Computed values

SrCaIrSi (R3m, No. 160)
functional: r2SCAN+rVV10
Fermi-level DOS projected onto Sr 4d orbitals (per eV per Sr atom): 0.71
Fermi-level DOS projected onto Ca 3d orbitals (per eV per Ca atom): 0.45
Fermi-level DOS projected onto Ir 5d orbitals (per eV per Ir atom): 0.65
Fermi-level DOS projected onto Si 3p orbitals (per eV per Si atom): 0.80

LaY2Ni4In2 (C2/m)
functional: DFT-r2SCAN
bandwidth of hyperbolic dispersion: 0.00 eV
mean interband ε″ (800–2500 nm): 37

BaTlInAs2 (C2/m, No. 12)
functional: DFT-HSE06
calculated electronic band gap: 0.3 eV

TiIrAuZn (P4mm, No. 99)
functional: DFT-r2SCAN
volume-normalised absorption cross-section of a small spherical particle in water over 400–700 nm: 13 μm²/μm³
volume-normalised absorption cross-section of a small spherical particle in water over 700–1350 nm: 4.8 μm²/μm³

BeSb2F12 (P1, No. 1)
functional: r2SCAN+rVV10 shifted to the HSE06 gap
direct absorption onset at α = 1 μm⁻¹: 7.09 eV
calculated blueshift of the absorption onset from the bandgap: 0.11 eV
direct absorption onset at α = 10 μm⁻¹: 7.58 eV
direct optical absorption coefficient α at λ = 589 nm: 0.00 per μm
limiting efficiency of a 0.5-micrometre-thick solar cell based on the direct absorption spectrum: 0.0 %

AgCo2F6 (P-1)
functional: r2SCAN+U
m_e* at 10° from [11−1]: 2.0 mₑ
m_e* at 18° from [101]: 8.2 mₑ
m_e* at 15° from [1−1−1]: 15 mₑ

double perovskite Sr2MgOsO6
functional: DFT-r2SCAN
average atomic basin volume of strontium from Bader analysis: 15.7 Å³
average atomic basin volume of magnesium from Bader analysis: 4.4 Å³
average atomic basin volume of osmium from Bader analysis: 9.6 Å³
average atomic basin volume of oxygen from Bader analysis: 12.8 Å³

Sr3Pd2O6 (C2/c, No. 15)
functional: r2SCAN shifted to the HSE06 gap
static index of refraction (electronic only): 2.22
electronic dielectric constant: 4.92
n at 589 nm: 2.32
Δn (long-wavelength limit): 0.174
birefringence at a wavelength of 589 nm: 0.205
Abbe number: 14

zirconium trichloride (ZrCl3) (P63/mcm, No. 193)
functional: r2SCAN+rVV10
B: 14.1 GPa

ThAsTe (P4/nmm, No. 129)
functional: r2SCAN+rVV10
Th 6d PDOS per atom integrated over occupied states: 2.6
Th 5f PDOS per atom integrated over occupied states: 0.6
band center ε_5f − E_F of occupied Th states: -2.33 eV
As 4s PDOS per atom integrated over occupied states: 1.6
band center ε_4s − E_F of occupied As states: -10.85 eV
As 4p PDOS per atom integrated over occupied states: 3.4

Rh4PdIn5 (P4/mmm, No. 123)
functional: DFT-r2SCAN
C11: 223 GPa
C12: 118 GPa
C13: 152 GPa
C33: 181 GPa
C44: 80.3 GPa
C66: 73.3 GPa

lithium hafnate (Li2HfO3) (C2/c, No. 15)
functional: r2SCAN shifted to the HSE06 gap
static index of refraction (electronic only): 1.89
electronic dielectric constant: 3.57
n at 589 nm: 1.92
Δn (long-wavelength limit): 0.055
birefringence at a wavelength of 589 nm: 0.058
Abbe number: 49

CaGe2VO6 (C2/c)
functional: r2SCAN+U
shortest Ge–O distance: 1.71 Å
shortest V–O distance: 2.11 Å
shortest Ca–O distance: 2.34 Å

Ba2Cu2AlF12 (P-1, No. 2)
functional: DFT-r2SCAN
energy above hull (E_hull): 0.0 meV atom⁻¹
cohesive energy (E_coh): 4.70 eV atom⁻¹
density ρ: 4.97 g/cm3

C16H13NO2S (Cc)
functional: r2SCAN+rVV10
magnitude of the S quadrupole coupling constant: 38.9 MHz
highest ν_NQR(S): 21.3 MHz

BaIrGa3 (Pm-3m)
functional: DFT-r2SCAN
E_form: -0.5 eV atom⁻¹